Computed values

Compound, Symmetry, Case, Theory, Distance between Be and its nearest neighbor N in the 0 charge state [Å], Displacement of Be from the lattice site in charge state 0 [Å], Distance between Be and its nearest neighbor N in the -1 charge state [Å], Displacement of Be from the lattice site in charge state -1 [Å]
InAl7N8, "Cm, No. 8", "Be at the Al position, alloy with ordered site occupancy, 4b crystallographic site with 4 adjacent nitrogen atoms, 1.89 Å away on average", DFT (r2SCAN), 1.67, 0.43, 1.77, 0.04
GaAl7N8, "Cm, No. 8", "Be at the Al position, alloy with ordered site occupancy, 4b crystallographic site with 4 adjacent nitrogen atoms, 1.89 Å away on average", hybrid DFT (HSE06), 1.70, 0.42, 1.81, 0.02